When Zr diffusion along the Σ11 (113)[1-10] symmetric tilt grain boundary in fcc Al is calculated with r2SCAN (remark: this method missed its lab check), the segregation energy from the Al lattice interior, most stable bulk site as reference (negative = stable segregation) is -0.46 eV.